DFT results

At the PBE level, a sheet of HfSSe (space group P3m1) (1 layer) (remark: doubtful) shows an electron affinity (EA) of 5.20 eV.
At the SCAN level, Cd substituting for In (site 3 of 3) in InGaP2 (space group P3m1) (1 in 9) (remark: doubtful) shows a total spin magnetic moment of the cell of 0.003 μB and a maximum local spin moment of 0.000 μB.
At the PET-MAD-S 1.6 (machine-learned potential) level, the GaAl<sub>4</sub>As<sub>4</sub>Sb (11-20) surface (space group #160) (8.3 Å film) shows a surface energy σ of 0.72 J/m².
At the LDA level, a neutral silicon-site vacancy in GeSiN<sub>2</sub>O (space group #4) (30-atom cell) shows a total spin magnetic moment of the cell of 4 μB and a maximum local spin moment of 0.840 μB.